Calculated properties

Calculations on Cl on N's site beside a vacancy of N in free-standing monolayer h-BN with r2SCAN+rVV10 (remark: not checked against measurements) yield a formation energy when neutral (from Cl2 gas and N2 gas) of 10.51 eV.

Calculations on a single sulfur atom adsorbed on a suspended InSe monolayer with rev-vdW-DF2 (remark: not checked against measurements) yield a q = 0 formation energy w.r.t. α-S of 1.09 eV.

With rev-vdW-DF2, we obtain for W substituting for Mo in an isolated 2H-MoS<sub>2</sub> monolayer biaxially stretched by 2% (remark: not checked against measurements) a neutral-defect formation energy versus bcc W and bcc Mo of 0.16 eV.

Calculations on a single hydrogen atom adsorbed on a suspended TiS<sub>3</sub> monolayer with r2SCAN+rVV10 (remark: depends on the cell's size; a carrier spreads over the cell; the same atoms are lower as another defect; not checked against measurements) yield a neutral-state formation energy with gaseous H<sub>2</sub> as the reference phase of 0.78 eV.

Calculations on an Mn atom at an interstitial site inside a suspended 2H-MoTe<sub>2</sub> monolayer with r2SCAN+rVV10 (remark: not checked against measurements) yield a q = 0 formation energy w.r.t. α-Mn of 0.88 eV.

With DFT-HSE06, we obtain for Janus 2H WSSe monolayer (no substrate) with substitutional Te_Se (remark: not checked against measurements) a neutral-defect formation energy with μ_Te and μ_Se from solid Te and solid Se of 0.96 eV.

With rev-vdW-DF2, we obtain for Fe on Pt's site in free-standing monolayer 1T-PtS2 (remark: a lower bound, as the guest's own compounds aren't counted; not checked against measurements) a formation energy of the neutral defect under Pt-rich conditions, with μ_Fe referenced to bcc Fe of 0.55 eV and a formation energy of the neutral defect under S-rich conditions, with μ_Fe referenced to bcc Fe of -0.45 eV.